Simulation summary

[GGA-PBEsol] SiO2(101) (α-cristobalite, 4.9 single silanols/nm²), band of the Si-O stretch of OH bonded to Si (the higher in wavenumber of 2 such; one mode per cell) at the reacting site after the step O-H* + HfCp(NMe2)3 → O-Hf(C5H5)(NMe2)2* + HNMe2, 1.6 nm² cell (remark: not checked against measurements; the product may have lower forms; rough, from few k-points): in-plane infrared intensity Ix + Iy per cell = 150 km/mol